Relaxed structures from a DFT study of I on Se's site at the I2 stacking fault on (0001) in CdSe (P63mc)

They can include metastable forms, forms that only their symmetry keeps from distorting, and reference structures, such as a clean host or a free molecule. Many lattices were held, and may come from another functional. Learned potentials proposed many of the starting structures, and made any amorphous part.

A periodic cell with the fault and a point defect at one site (96 Cd, 1 I and 95 Se atoms, charge +1), relaxed in r2SCAN:
192
Lattice="13.0401 -7.5287 0 0 15.0574 0 -2.1733 -1.2548 28.355" pbc="T T T"
Cd 0.004 0 0.015
Cd 4.342 0 0.009
Cd 2.173 3.758 0.009
Se 6.52 -3.767 2.655
Se 10.864 -3.765 2.656
Se 0.004 0.002 2.679
Se 4.34 0.002 2.674
Se 8.694 -0.002 2.656
Se 2.172 3.757 2.674
Se 6.521 3.764 2.653
Se 10.864 3.762 2.655
Se -0.002 7.529 2.655
Se 4.346 7.529 2.656
Se 8.69 7.526 2.655
Se 2.172 11.29 2.656
Cd 10.86 -6.274 3.52
Cd 4.347 -2.516 3.519
Cd 8.691 -2.511 3.523
Cd 6.523 1.255 3.519
Cd 10.865 1.253 3.525
Cd -0.004 5.021 3.519
Cd 4.349 5.02 3.518
Cd 8.693 5.018 3.523
Cd 2.172 8.781 3.523
Cd 6.519 8.782 3.524
Cd -0.003 12.541 3.52
Cd 2.173 1.254 3.567
Se 10.855 -6.268 6.19
Se 4.346 -2.522 6.19
Se 8.688 -2.508 6.193
Se 2.173 1.255 6.243
Se 6.53 1.26 6.189
Se 10.866 1.255 6.194
Se -0.011 5.025 6.19
Se 4.356 5.025 6.189
Se 8.696 5.021 6.192
Se 2.172 8.778 6.193
Se 6.519 8.783 6.194
Se -0.001 12.535 6.19
Cd -0.028 -0.016 7.038
Cd 4.374 -0.017 7.039
Cd 2.173 3.796 7.039
Cd 6.522 -3.768 7.063
Cd 10.86 -3.761 7.058
Cd 8.697 -0.001 7.062
Cd 6.525 3.767 7.058
Cd 10.862 3.761 7.063
Cd -0.002 7.532 7.063
Cd 4.347 7.533 7.062
Cd 8.688 7.527 7.063
Cd 2.172 11.285 7.058
Se 6.522 -3.764 9.736
Se 10.854 -3.755 9.733
Se -0.045 -0.025 9.723
Se 4.394 -0.025 9.724
Se 8.696 0.001 9.735
Se 2.175 3.818 9.724
Se 6.536 3.774 9.733
Se 10.867 3.764 9.736
Se 0.001 7.531 9.736
Se 4.348 7.531 9.735
Se 8.693 7.53 9.736
Se 2.175 11.278 9.733
Cd 2.174 1.256 10.226
Cd 10.846 -6.25 10.604
Cd 4.34 -2.539 10.604
Cd 8.681 -2.5 10.619
Cd 6.544 1.279 10.605
Cd 10.868 1.256 10.603
Cd -0.029 5.028 10.604
Cd 4.38 5.029 10.604
Cd 8.709 5.028 10.62
Cd 2.175 8.769 10.619
Cd 6.521 8.785 10.603
Cd 0.01 12.518 10.604
Se 10.826 -6.292 13.277
Se 4.388 -2.535 13.278
Se 8.697 -2.508 13.285
Se 6.565 1.237 13.278
I 2.176 1.257 13.278
Se 10.868 1.256 13.27
Se 8.693 5.019 13.286
Se -0.002 5.068 13.278
Se 4.353 5.068 13.278
Se 2.175 8.786 13.285
Se 6.522 8.785 13.27
Se -0.036 12.522 13.277
Cd 8.663 -5.01 14.182
Cd 6.54 -1.263 14.211
Cd 10.846 -1.229 14.183
Cd 8.728 2.518 14.185
Cd 2.176 6.296 14.212
Cd 6.545 6.3 14.185
Cd 10.85 6.265 14.211
Cd -0.007 10.008 14.183
Cd 4.358 10.008 14.184
Cd 2.176 -1.581 14.297
Cd -0.285 2.677 14.299
Cd 4.634 2.677 14.299
Se 8.698 -5.019 16.839
Se 10.87 -1.256 16.84
Se 8.693 2.509 16.841
Se 6.52 6.273 16.841
Se 0.003 10.041 16.839
Se 4.348 10.041 16.84
Se 2.175 -1.261 16.892
Se 6.535 -1.262 16.856
Se -0.005 2.514 16.892
Se 4.355 2.514 16.893
Se 2.174 6.29 16.856
Se 10.854 6.266 16.855
Cd 6.524 -3.778 17.746
Cd 8.707 0.005 17.747
Cd 10.867 3.751 17.746
Cd -0.01 7.538 17.746
Cd 4.359 7.538 17.747
Cd 8.682 7.536 17.746
Cd 10.845 -3.75 17.772
Cd -0.027 -0.016 17.752
Cd 4.376 -0.015 17.752
Cd 2.175 3.797 17.752
Cd 6.546 3.779 17.774
Cd 2.175 11.266 17.771
Se 6.52 -3.766 20.398
Se 10.862 -3.762 20.415
Se 0.001 0 20.4
Se 4.347 0 20.4
Se 8.695 0.002 20.399
Se 2.174 3.763 20.401
Se 6.527 3.767 20.418
Se 10.871 3.764 20.398
Se 0 7.528 20.398
Se 4.35 7.527 20.399
Se 8.696 7.531 20.398
Se 2.174 11.286 20.415
Cd 8.688 -5.021 21.295
Cd 2.174 -1.257 21.288
Cd 6.523 -1.256 21.284
Cd 10.866 -1.249 21.293
Cd 0 2.51 21.288
Cd 4.349 2.509 21.289
Cd 8.703 2.508 21.293
Cd 2.175 6.275 21.284
Cd 6.525 6.281 21.293
Cd 10.867 6.273 21.287
Cd -0.003 10.033 21.295
Cd 4.353 10.033 21.292
Se 8.694 -5.022 23.948
Se 2.172 -1.255 23.942
Se 6.519 -1.256 23.939
Se 10.867 -1.257 23.946
Se 0 2.506 23.942
Se 4.345 2.507 23.943
Se 8.697 2.509 23.946
Se 2.173 6.271 23.939
Se 6.523 6.275 23.946
Se 10.867 6.273 23.941
Se -0.001 10.038 23.948
Se 4.346 10.037 23.945
Cd 6.52 -3.765 24.819
Cd 10.869 -3.767 24.823
Cd -0.001 -0.002 24.825
Cd 4.345 -0.003 24.822
Cd 8.692 -0.002 24.818
Cd 2.172 3.763 24.822
Cd 6.52 3.763 24.814
Cd 10.868 3.767 24.829
Cd 0.001 7.527 24.82
Cd 4.345 7.526 24.818
Cd 8.697 7.526 24.829
Cd 2.173 11.294 24.823
Se 6.519 -3.766 27.477
Se 10.87 -3.769 27.482
Se -0.001 -0.002 27.484
Se 4.342 -0.004 27.481
Se 8.692 -0.002 27.476
Se 2.169 3.76 27.481
Se 6.519 3.762 27.473
Se 10.866 3.768 27.486
Se 0 7.526 27.477
Se 4.345 7.526 27.476
Se 8.697 7.524 27.486
Se 2.173 11.296 27.482
Cd 8.692 -5.02 28.347
Cd 6.519 -1.256 28.347
Cd 10.865 -1.257 28.346
Cd 4.346 2.508 28.344
Cd 8.691 2.507 28.346
Cd 2.173 6.271 28.347
Cd 6.519 6.271 28.345
Cd 0 10.035 28.346
Cd 4.345 10.036 28.346

A periodic cell with the fault and a point defect at one site (96 Cd, 1 I and 95 Se atoms, charge +1), relaxed in r2SCAN:
192
Lattice="13.0401 -7.5287 0 0 15.0574 0 -2.1733 -1.2548 28.355" pbc="T T T"
Cd 6.526 -3.765 0.017
Cd 10.875 -3.765 0.016
Cd 0.008 0 0.021
Cd 4.357 0.001 0.011
Cd 8.697 0 0.008
Cd 2.183 3.765 0.011
Cd 6.527 3.763 0.015
Cd 10.871 3.765 0.002
Cd 0.007 7.527 0.016
Cd 4.353 7.523 0.008
Cd 8.701 7.524 0.001
Cd 2.182 11.293 0.016
Se 6.517 -3.765 2.673
Se 10.867 -3.765 2.673
Se 0 0 2.678
Se 4.346 0 2.671
Se 8.689 0 2.667
Se 2.174 3.763 2.671
Se 6.518 3.763 2.672
Se 10.863 3.764 2.662
Se -0.001 7.525 2.673
Se 4.345 7.524 2.667
Se 8.691 7.524 2.661
Se 2.173 11.293 2.673
Cd 10.861 -6.277 3.537
Cd 4.345 -2.508 3.546
Cd 8.692 -2.51 3.537
Cd 2.174 1.255 3.548
Cd 6.517 1.254 3.547
Cd 10.864 1.255 3.533
Cd 0.001 5.016 3.545
Cd 4.345 5.016 3.547
Cd 8.692 5.018 3.54
Cd 2.173 8.781 3.537
Cd 6.519 8.78 3.533
Cd -0.005 12.543 3.537
Se 10.853 -6.276 6.201
Se 4.337 -2.509 6.209
Se 8.684 -2.514 6.201
Se 2.164 1.254 6.213
Se 6.51 1.254 6.211
Se 10.859 1.254 6.198
Se -0.008 5.016 6.209
Se 4.337 5.017 6.211
Se 8.683 5.017 6.205
Se 2.161 8.784 6.201
Se 6.512 8.783 6.198
Se -0.012 12.543 6.201
Cd 6.51 -3.767 7.069
Cd 10.856 -3.768 7.07
Cd -0.015 -0.004 7.06
Cd 4.337 -0.002 7.08
Cd 8.688 -0.004 7.06
Cd 2.163 3.764 7.08
Cd 6.512 3.764 7.077
Cd 10.856 3.761 7.07
Cd -0.011 7.528 7.069
Cd 4.337 7.533 7.059
Cd 8.681 7.527 7.07
Cd 2.162 11.292 7.07
Se 6.511 -3.762 9.739
Se 10.858 -3.769 9.74
Se -0.027 -0.01 9.729
Se 8.699 -0.01 9.729
Se 6.507 3.763 9.75
Se 10.854 3.76 9.74
Se -0.008 7.528 9.739
Se 4.335 7.547 9.729
Se 8.678 7.529 9.74
Se 2.16 11.296 9.74
Se 4.337 0.003 9.752
Se 2.165 3.763 9.752
Cd 10.85 -6.276 10.605
Cd 4.336 -2.513 10.599
Cd 8.686 -2.515 10.605
Cd 2.14 1.241 10.58
Cd 6.533 1.242 10.579
Cd 10.861 1.253 10.605
Cd -0.014 5.02 10.599
Cd 4.337 5.046 10.579
Cd 8.685 5.02 10.599
Cd 2.159 8.789 10.605
Cd 6.51 8.789 10.605
Cd -0.015 12.543 10.605
Se 10.858 -6.275 13.276
Se 4.34 -2.527 13.275
Se 8.687 -2.51 13.276
Se 2.124 1.231 13.264
Se 6.555 1.232 13.263
Se 10.86 1.254 13.276
Se -0.023 5.028 13.275
Se 8.702 5.029 13.274
Se 4.34 5.068 13.263
Se 2.165 8.785 13.275
Se 6.511 8.785 13.276
Se -0.009 12.548 13.276
Cd 4.339 2.51 13.795
Cd 8.685 -5.019 14.144
Cd 2.175 -1.285 14.145
Cd 6.504 -1.283 14.145
Cd -0.029 2.532 14.145
Cd 8.708 2.533 14.145
Cd 2.136 6.281 14.144
Cd 6.544 6.282 14.145
Cd -0.008 10.038 14.144
Cd 10.845 -1.247 14.165
Cd 10.873 6.282 14.167
Cd 4.338 10.023 14.165
Se 8.695 -5.019 16.811
Se 2.135 -1.282 16.819
Se 6.563 -1.281 16.818
Se 10.869 -1.253 16.832
Se -0.043 2.488 16.818
I 4.349 2.511 16.829
Se 8.739 2.488 16.819
Se 2.173 6.326 16.817
Se 6.524 6.325 16.818
Se 10.867 6.274 16.833
Se 0.001 10.04 16.81
Se 4.349 10.041 16.831
Cd 6.534 -3.794 17.729
Cd 10.836 -3.757 17.728
Cd 10.901 3.771 17.73
Cd -0.019 7.555 17.728
Cd 8.716 7.555 17.73
Cd 2.164 11.262 17.728
Cd 4.349 -0.336 17.839
Cd -0.016 -0.01 17.763
Cd 8.713 -0.009 17.764
Cd 1.882 3.936 17.838
Cd 6.815 3.935 17.84
Cd 4.349 7.552 17.763
Se 6.53 -3.767 20.386
Se 10.873 -3.76 20.385
Se 0.011 0.002 20.408
Se 4.355 -0.022 20.434
Se 8.701 0.002 20.409
Se 2.163 3.777 20.434
Se 6.549 3.778 20.437
Se 10.881 3.768 20.387
Se 0.006 7.533 20.385
Se 4.356 7.529 20.409
Se 8.707 7.533 20.387
Se 2.184 11.289 20.385
Cd 8.704 -5.016 21.289
Cd 2.161 -1.277 21.314
Cd 6.55 -1.276 21.314
Cd 10.882 -1.255 21.29
Cd -0.021 2.504 21.312
Cd 4.356 2.511 21.26
Cd 8.734 2.504 21.314
Cd 2.174 6.305 21.313
Cd 6.539 6.306 21.314
Cd 10.873 6.273 21.291
Cd 0.011 10.04 21.289
Cd 4.358 10.045 21.29
Se 8.706 -5.017 23.942
Se 10.882 -1.255 23.942
Se 4.358 2.511 23.914
Se 10.877 6.274 23.943
Se 0.012 10.039 23.942
Se 4.359 10.044 23.943
Se 2.181 -1.256 23.958
Se 6.535 -1.256 23.959
Se 0.008 2.509 23.957
Se 8.711 2.509 23.959
Se 2.185 6.28 23.958
Se 6.533 6.281 23.958
Cd 6.534 -3.769 24.84
Cd 10.874 -3.76 24.838
Cd 0.006 -0.002 24.84
Cd 4.358 0.007 24.825
Cd 8.713 -0.003 24.838
Cd 2.19 3.763 24.824
Cd 6.528 3.763 24.821
Cd 10.886 3.769 24.839
Cd 0.008 7.534 24.839
Cd 4.359 7.539 24.838
Cd 8.712 7.535 24.838
Cd 2.185 11.288 24.838
Se 6.527 -3.767 27.492
Se 10.874 -3.765 27.491
Se 0.007 -0.001 27.493
Se 4.353 0.003 27.48
Se 8.701 -0.003 27.491
Se 2.183 3.761 27.479
Se 6.523 3.761 27.476
Se 10.876 3.766 27.491
Se 0.006 7.529 27.492
Se 4.353 7.529 27.49
Se 8.704 7.529 27.491
Se 2.181 11.292 27.491

A periodic cell with the fault and a point defect at one site (96 Cd, 1 I and 95 Se atoms, charge +1), relaxed in r2SCAN:
192
Lattice="13.0401 -7.5287 0 0 15.0574 0 -2.1733 -1.2548 28.355" pbc="T T T"
Cd -0.002 -0.001 0.019
Se 6.516 -3.768 2.648
Se 10.861 -3.754 2.646
Se 4.353 -0.009 2.645
Se 8.688 -0.002 2.648
Se 2.169 3.775 2.645
Se 6.514 3.761 2.648
Se 10.852 3.755 2.645
Se -0.005 7.528 2.648
Se 4.342 7.526 2.648
Se 8.677 7.521 2.646
Se 2.179 11.283 2.646
Se -0.004 -0.002 2.695
Cd 10.835 -6.261 3.491
Cd 4.346 -2.515 3.517
Cd 8.683 -2.509 3.517
Cd 10.861 1.246 3.517
Cd 2.196 1.268 3.491
Cd 6.52 1.254 3.517
Cd -0.006 5.022 3.518
Cd 4.346 5.019 3.517
Cd 8.684 5.014 3.517
Cd 2.169 8.775 3.517
Cd 6.51 8.783 3.517
Cd -0.005 12.514 3.491
Se 10.818 -6.25 6.177
Se 4.346 -2.514 6.192
Se 8.68 -2.51 6.189
Se 10.863 1.246 6.189
Se 2.213 1.279 6.177
Se 6.52 1.258 6.189
Se -0.006 5.023 6.192
Se 4.349 5.019 6.189
Se 8.683 5.014 6.192
Se 2.166 8.774 6.189
Se 6.51 8.786 6.189
Se -0.005 12.496 6.177
Cd -0.004 -0.001 6.693
Cd 6.517 -3.769 7.077
Cd 10.858 -3.739 7.061
Cd 4.367 -0.013 7.061
Cd 8.688 -0.002 7.061
Cd 10.839 3.747 7.06
Cd 2.171 3.79 7.061
Cd 6.511 3.76 7.077
Cd -0.006 7.53 7.077
Cd 4.341 7.527 7.061
Cd 8.664 7.515 7.06
Cd 2.19 11.275 7.061
Se 6.521 -3.766 9.745
Se 10.862 -3.717 9.736
I -0.001 0.001 9.739
Se 4.388 -0.021 9.737
Se 8.692 0 9.73
Se 10.825 3.738 9.736
Se 2.175 3.812 9.737
Se 6.515 3.763 9.745
Se -0.002 7.531 9.745
Se 4.345 7.528 9.73
Se 8.649 7.507 9.736
Se 2.212 11.266 9.736
Cd 8.67 -2.486 10.64
Cd 10.855 1.224 10.641
Cd 6.55 1.262 10.642
Cd 4.367 5.043 10.642
Cd 2.181 8.752 10.641
Cd 6.487 8.79 10.64
Cd 4.364 -2.521 10.669
Cd -0.002 5.041 10.669
Cd 8.673 5.008 10.668
Cd 10.579 -6.109 10.754
Cd 2.46 1.421 10.755
Cd -0.002 12.216 10.754
Se 10.862 -6.269 13.349
Se 4.363 -2.516 13.313
Se 8.698 -2.51 13.297
Se 2.182 1.26 13.35
Se 6.52 1.255 13.299
Se 10.869 1.259 13.297
Se 0.002 5.037 13.313
Se 4.346 5.019 13.298
Se 8.68 5.012 13.312
Se 2.175 8.788 13.297
Se 6.525 8.784 13.297
Se 0.002 12.542 13.348
Cd 8.672 -5.004 14.226
Cd 2.204 -1.27 14.206
Cd 6.536 -1.249 14.201
Cd 10.858 -1.244 14.201
Cd 0.002 2.544 14.206
Cd 4.373 2.525 14.227
Cd 8.694 2.498 14.201
Cd 2.186 6.285 14.201
Cd 6.51 6.28 14.201
Cd 10.84 6.259 14.206
Cd 0.002 10.013 14.226
Cd 4.351 10.026 14.201
Se 8.695 -5.016 16.868
Se 2.178 -1.253 16.853
Se 6.527 -1.251 16.852
Se 10.87 -1.252 16.852
Se 0.004 2.512 16.854
Se 4.357 2.515 16.869
Se 8.699 2.511 16.852
Se 2.18 6.277 16.852
Se 6.524 6.277 16.852
Se 10.871 6.276 16.853
Se 0.004 10.037 16.869
Se 4.351 10.039 16.852
Cd 6.519 -3.758 17.746
Cd 10.872 -3.759 17.745
Cd 0.005 0.002 17.742
Cd 4.355 0 17.742
Cd 8.699 0.004 17.746
Cd 2.178 3.77 17.742
Cd 6.534 3.772 17.75
Cd 10.868 3.766 17.746
Cd 0.005 7.524 17.746
Cd 4.353 7.531 17.746
Cd 8.696 7.528 17.746
Cd 2.182 11.294 17.745
Se 6.525 -3.763 20.399
Se 10.872 -3.764 20.399
Se 0.004 0.001 20.396
Se 4.35 0 20.396
Se 8.698 0.005 20.399
Se 2.177 3.765 20.396
Se 6.53 3.769 20.403
Se 10.872 3.769 20.399
Se 0.005 7.53 20.399
Se 4.354 7.529 20.399
Se 8.701 7.529 20.399
Se 2.177 11.296 20.399
Cd 8.699 -5.019 21.277
Cd 2.177 -1.251 21.279
Cd 6.525 -1.252 21.273
Cd 10.871 -1.254 21.273
Cd 0.006 2.509 21.279
Cd 4.354 2.512 21.267
Cd 8.703 2.513 21.284
Cd 2.18 6.275 21.273
Cd 6.529 6.279 21.284
Cd 10.873 6.277 21.284
Cd 0.004 10.04 21.277
Cd 4.351 10.04 21.273
Se 8.696 -5.023 23.936
Se 2.172 -1.252 23.937
Se 6.523 -1.254 23.931
Se 10.869 -1.255 23.931
Se 0.003 2.506 23.937
Se 4.35 2.51 23.927
Se 8.701 2.512 23.941
Se 2.176 6.274 23.931
Se 6.527 6.277 23.941
Se 10.87 6.275 23.942
Se -0.001 10.04 23.936
Se 4.349 10.038 23.931
Cd 6.522 -3.764 24.8
Cd 10.869 -3.764 24.8
Cd 0.001 -0.001 24.822
Cd 4.349 0.001 24.8
Cd 8.696 -0.001 24.802
Cd 2.177 3.764 24.8
Cd 6.521 3.764 24.8
Cd 10.871 3.769 24.822
Cd 0.003 7.528 24.8
Cd 4.349 7.529 24.802
Cd 8.7 7.528 24.822
Cd 2.176 11.293 24.8
Se 6.516 -3.765 27.464
Se 10.865 -3.765 27.465
Se -0.006 -0.004 27.486
Se 4.347 0 27.464
Se 8.692 -0.004 27.466
Se 2.174 3.764 27.464
Se 6.517 3.762 27.465
Se 10.865 3.768 27.486
Se -0.002 7.525 27.464
Se 4.343 7.528 27.466
Se 8.696 7.525 27.487
Se 2.172 11.291 27.464
Cd 8.69 -5.015 28.331
Cd 2.177 -1.258 28.33
Cd 6.518 -1.256 28.334
Cd 10.865 -1.257 28.333
Cd 0 2.514 28.33
Cd 4.344 2.508 28.334
Cd 8.687 2.504 28.33
Cd 2.171 6.272 28.334
Cd 6.513 6.27 28.33
Cd 0.002 10.032 28.33
Cd 4.345 10.037 28.333

A periodic cell with the fault and a point defect at one site (96 Cd, 1 I and 95 Se atoms, charge +1), relaxed in r2SCAN:
192
Lattice="13.0401 -7.5287 0 0 15.0574 0 -2.1733 -1.2548 28.355" pbc="T T T"
Se 10.868 -3.715 2.646
I 0.005 -0.003 2.645
Se 4.394 -0.025 2.646
Se 8.696 -0.003 2.639
Se 10.827 3.735 2.646
Se 2.179 3.813 2.646
Se 4.35 7.527 2.639
Se 8.652 7.503 2.646
Se 2.218 11.264 2.646
Se 6.524 -3.767 2.659
Se 6.521 3.761 2.659
Se 0.003 7.529 2.659
Cd 4.368 -2.523 3.589
Cd 8.675 -2.488 3.555
Cd 10.859 1.221 3.555
Cd 6.555 1.258 3.554
Cd 0.004 5.039 3.588
Cd 4.371 5.042 3.555
Cd 8.677 5.006 3.588
Cd 2.188 8.751 3.555
Cd 6.492 8.787 3.555
Cd 10.584 -6.11 3.658
Cd 2.466 1.421 3.661
Cd 0.002 12.21 3.661
Se 4.349 -2.512 6.234
Se 8.692 -2.51 6.213
Se 10.871 1.248 6.212
Se 6.529 1.256 6.212
Se 0.003 5.016 6.234
Se 4.355 5.02 6.212
Se 8.697 5.018 6.234
Se 2.176 8.776 6.212
Se 6.52 8.785 6.212
Se 10.851 -6.266 6.257
Se 2.197 1.264 6.257
Se 0.002 12.522 6.257
Cd 6.527 -3.769 7.119
Cd 10.861 -3.739 7.137
Cd 0.003 -0.003 7.084
Cd 4.381 -0.009 7.136
Cd 8.698 -0.002 7.114
Cd 10.848 3.74 7.137
Cd 2.186 3.792 7.136
Cd 6.519 3.76 7.118
Cd 0.003 7.531 7.119
Cd 4.351 7.528 7.113
Cd 8.667 7.52 7.137
Cd 2.197 11.268 7.137
Se 0.002 0 9.738
Se 6.525 -3.766 9.771
Se 10.869 -3.761 9.782
Se 4.355 -0.001 9.781
Se 8.697 -0.001 9.767
Se 2.178 3.771 9.781
Se 6.52 3.763 9.77
Se 10.864 3.762 9.783
Se 0.002 7.532 9.771
Se 4.35 7.53 9.767
Se 8.692 7.526 9.783
Se 2.179 11.291 9.783
Cd 10.873 -6.277 10.647
Cd 2.172 1.253 10.64
Cd 0.001 12.552 10.646
Cd 4.355 -2.512 10.661
Cd 8.693 -2.506 10.66
Cd 6.531 1.257 10.66
Cd 10.868 1.25 10.661
Cd 0.003 5.026 10.661
Cd 4.355 5.025 10.66
Cd 8.688 5.016 10.665
Cd 2.177 8.779 10.66
Cd 6.518 8.785 10.661
Se 10.87 -6.275 13.301
Se 4.345 -2.506 13.313
Se 8.693 -2.51 13.312
Se 2.17 1.256 13.294
Se 6.524 1.258 13.312
Se 10.865 1.257 13.313
Se 0 5.02 13.312
Se 4.349 5.026 13.312
Se 8.691 5.021 13.317
Se 2.171 8.787 13.312
Se 6.519 8.785 13.312
Se -0.002 12.555 13.3
Cd 8.697 -5.021 14.184
Cd 6.52 -1.252 14.186
Cd 10.866 -1.253 14.186
Cd 2.169 -1.249 14.184
Cd 0 2.508 14.184
Cd 4.343 2.511 14.172
Cd 8.695 2.512 14.197
Cd 2.172 6.277 14.186
Cd 6.521 6.278 14.197
Cd 10.866 6.277 14.189
Cd -0.003 10.047 14.183
Cd 4.346 10.041 14.186
Se 8.692 -5.022 16.843
Se 6.516 -1.251 16.842
Se 10.863 -1.251 16.842
Se 2.165 -1.249 16.842
Se -0.004 2.508 16.842
Se 4.341 2.512 16.831
Se 2.17 6.278 16.842
Se 10.864 6.278 16.847
Se -0.008 10.047 16.842
Se 4.343 10.042 16.842
Se 8.694 2.515 16.853
Se 6.52 6.28 16.853
Cd 6.519 -3.762 17.71
Cd 10.864 -3.761 17.711
Cd -0.006 0.002 17.73
Cd 4.341 0.005 17.71
Cd 8.689 0.002 17.715
Cd 2.169 3.767 17.71
Cd 6.511 3.766 17.711
Cd 10.865 3.774 17.734
Cd -0.004 7.536 17.71
Cd 4.342 7.533 17.715
Cd 8.695 7.531 17.735
Cd 2.17 11.298 17.711
Se 6.515 -3.76 20.375
Se 10.863 -3.761 20.375
Se -0.009 0.001 20.395
Se 4.344 0.004 20.374
Se 8.69 0.001 20.379
Se 2.171 3.768 20.374
Se 6.514 3.766 20.375
Se 10.863 3.774 20.398
Se -0.004 7.531 20.375
Se 4.341 7.533 20.379
Se 8.695 7.529 20.399
Se 2.17 11.296 20.375
Cd 8.688 -5.01 21.242
Cd 2.174 -1.252 21.24
Cd 6.515 -1.252 21.245
Cd 10.864 -1.252 21.243
Cd -0.002 2.518 21.24
Cd 4.342 2.512 21.244
Cd 8.685 2.51 21.241
Cd 2.168 6.277 21.245
Cd 6.511 6.275 21.241
Cd 0 10.038 21.242
Cd 4.343 10.043 21.244
Cd 10.864 6.278 21.288
Se 8.69 -5.004 23.912
Se 2.183 -1.259 23.91
Se 6.517 -1.253 23.914
Se 10.865 -1.251 23.912
Se -0.001 2.525 23.911
Se 4.342 2.51 23.913
Se 8.68 2.504 23.911
Se 2.171 6.275 23.914
Se 6.506 6.269 23.912
Se 0.008 10.033 23.912
Se 4.346 10.04 23.913
Se 10.865 6.276 23.964
Cd 6.512 -3.759 24.784
Cd 10.864 -3.757 24.782
Cd 0.027 0.019 24.757
Cd 4.349 0.004 24.784
Cd 8.691 -0.004 24.782
Cd 10.864 3.733 24.757
Cd 2.176 3.769 24.783
Cd 6.512 3.763 24.782
Cd -0.002 7.524 24.783
Cd 4.339 7.533 24.783
Cd 8.663 7.546 24.757
Cd 2.176 11.292 24.783
Se 0.045 0.026 27.443
Se 10.867 3.712 27.443
Se 8.648 7.554 27.443
Se 6.512 -3.763 27.456
Se 10.867 -3.758 27.457
Se 4.352 0.006 27.456
Se 8.696 -0.008 27.455
Se 2.182 3.766 27.455
Se 6.514 3.76 27.457
Se -0.003 7.52 27.455
Se 4.342 7.534 27.455
Se 2.179 11.289 27.458
Cd 10.867 6.274 27.95
Cd 4.35 -5.022 28.346
Cd 8.692 -4.991 28.326
Cd 2.199 -1.268 28.326
Cd 6.521 -1.255 28.326
Cd 0.003 2.537 28.326
Cd 4.344 2.507 28.346
Cd 8.67 2.493 28.326
Cd -2.173 6.277 28.345
Cd 2.173 6.274 28.326
Cd 6.494 6.261 28.326
Cd 0.023 10.022 28.326
